r2SCAN meta-GGA gives the ZnCdBa2O2S2(11-20) surface (P3m1) (t_film = 6.1 Å) a calculated direct band gap of 2.642 eV.
DFT (PBEsol) gives the ZnNiBe6(11-20) surface (R-3m) (t_film = 3.7 Å) a mean density of states in a window of roughly ±0.2 eV centred on EF of 0.347 states/eV per atom.
DFT (PBEsol) gives a neutral Al-on-Pt antisite in Mn2CoPtNi2Al2 (P-4m2) (32-atom cell, from the pure elements) a formation enthalpy of 1.18 eV.
PET-OMat-S (machine-learned potential) gives Al5Cu2AgCo2 (Cm) a lowest q = 0 optical phonon frequency ν_opt (minus sign if imaginary) of 84.53 1/cm.